First-principles data

| compound | symmetry | system | method | result | observed |
|---|---|---|---|---|---|
| FeNi$_3$ | No. 139 | - | HSEsol | density of states within about 0.2 eV of the Fermi energy 0.314 states/eV per atom; degree of spin polarisation around E$_F$ -35.21 %; largest local spin magnetic moment μ$_{spin}$ 3.393 μ_B | FeNi3 (Pm-3m): ordered moment = 3 μB (for Fe, ordered alloy, approximate value, neutron scattering) |
| C$_3$H$_5$NS$_2$ | No. 2 | at 6 GPa | PBE0 | calculated electronic band gap 4.11 eV | - |